Q: What does r2SCAN+rVV10 give for HfTeSe$_4$ (space group C2/m)?
A: The CBM effective mass is 0.20 m_0.

Q: What does r2SCAN+U+rVV10 give for RbCuMoBr$_6$ (space group C2)?
A: The CBM effective mass is 13.00 m_0.

Q: What does r²SCAN give for PbAu$_2$S$_4$ (space group I4$_1$/a)?
A: The CBM effective mass is 0.93 m_0.

Q: What does r2SCAN+rVV10 give for ordered Cs$_{0.6}$Li$_{0.4}$Br (space group Imm2)?
A: The CBM effective mass is 0.34 m_0.

Q: What does r²SCAN give for ZnInON (space group Pca2$_1$)?
A: The CBM effective mass is 0.09 m_0.

Task: estimate the r2SCAN+U result for Li2MgMnBr6 (space group R3).
Answer: CBM effective mass 4.00 m_0

Task: estimate the r²SCAN result for KHfF$_5$ (space group Immm).
Answer: CBM effective mass 2.90 m_0

Q: What does r²SCAN give for Sr$_2$Ir$_3$O$_8$ (space group C2/m)?
A: The CBM effective mass is 2.70 m_0.